{"formula": "PdTeO4", "sg": "C2/c, monoclinic", "xc": "PET-OMAD-S (machine-learned potential)", "bulk elastic modulus [GPa]": 35}
{"formula": "titanium carbide Ti4C3", "sg": "C2/m, monoclinic", "xc": "DFT (PBEsol)", "electronic density of states near the Fermi level (within about 0.2 eV) [states/eV per atom]": 0.388}
{"formula": "Mo-Fe-W compound Mo8FeW", "sg": "P-1, triclinic", "xc": "DFT (PBEsol)", "remark": "not the ground state", "bulk elastic modulus [GPa]": 271}
{"formula": "InAl3P2Sb2", "sg": "R3m, rhombohedral", "case": "+0.5% (0001) biaxial strain", "xc": "r2SCAN0", "computed Eg^dir [eV]": 2.072}